When the reaction Zr-O-H* + Sn(NMe2)4 → Zr-O-Sn(NMe2)3* + HNMe2 (next cycle's ligand exchange; following O-H* + ZrCl4 → O-ZrCl3* + HCl and then O-ZrCl3* + H2O → O-ZrCl2(OH)* + HCl and then O-ZrCl2(OH)* + H2O → O-ZrCl(OH)2* + HCl and then O-ZrCl(OH)2* + H2O → O-Zr(OH)3* + HCl; the grafted Zr is bonded to one O and one OH of the surface) on α-cristobalite SiO2(101) with 4.9 single silanols per nm² (1.63 nm² cell) is calculated with r²SCAN+rVV10, the E$_{HOMO}$ − E$_{vac}$ of the slab before the reaction step is -7.68 eV, the lowest unoccupied eigenvalue of the slab prior to the step (E$_{vac}$ = 0) is -1.26 eV and the outward dipole moment of the cell at the transition state relative to the unreacted surface is 0.56 e Å.

When the etch step (*C)3Si• + CF4(g) → (*C)3SiF + CF3(g) (the dangling bond taking F from CF4) on H-terminated 4H-SiC(0001) (one H per surface Si atom) (in-plane cell area of 0.98 nm²) is calculated with r²SCAN+rVV10 (remark: on the hexagonally stacked one of this polytype's two terraces), the E$_{HOMO}$ − E$_{vac}$ of the slab before reaction is -5.37 eV, the vacuum-referenced lowest unoccupied eigenvalue of the slab prior to the step is -3.63 eV and the outward dipole moment of the cell at the TS relative to the unreacted surface is 0.11 e Å.

We ran r²SCAN+rVV10 on the reaction O-H* + B(OiPr)3 → O-B(OiPr)2* + iPrOH (first ligand exchange) on hydroxylated α-Al$_{2}$O$_{3}$(0001) (15.3 bridging OH nm⁻²) (simulation cell of area 1.37 nm²) and found that its E$_{HOMO}$ − E$_{vac}$ of the slab before the reaction step is -5.57 eV, its lowest unoccupied eigenvalue of the slab prior to the step (E$_{vac}$ = 0) is -0.60 eV, its slab HOMO energy vs. vacuum after reaction (any gas-phase product removed) is -5.29 eV and its slab ε$_{LUMO}$ referenced to the vacuum level (after the step, any evolved gas removed) is -0.44 eV.

We ran r²SCAN+rVV10 on the reaction Al-N-H* + SiH2Cl2 → Al-N-SiH2Cl* + HCl (next cycle's ligand exchange; following N-H* + AlMe3 → N-AlMe2* + CH4 and then N-AlMe2* + NH3 → N-AlMe(NH2)* + CH4 and then N-AlMe(NH2)* + NH3 → N-Al(NH2)2* + CH4; the grafted Al is bonded to one N and two NH2 of the surface) on β-Si$_{3}$N$_{4}$(0001) with respective NH$_{2}$ and NH surface densities of 6.0 and 6.0 nm⁻² (simulation cell of area 1.50 nm²) and found that its slab HOMO energy vs. vacuum after reaction (any gas-phase product removed) is -4.98 eV, its slab ε$_{LUMO}$ referenced to the vacuum level (after the step, any evolved gas removed) is -1.13 eV and its μ$_{after}$ − μ$_{before}$ for the surface in this step (per cell, outward component, without any gaseous product) is -0.45 e Å.